Simulation summary

DFT (r2SCAN) run on Sc35IrSb18P18 (P3m1) finished: volume = 21.8 Å³ per atom
DFT (r2SCAN) run on Mg5Ag4 (I4/mmm, tetragonal) finished: volume = 18.5 Å³ per atom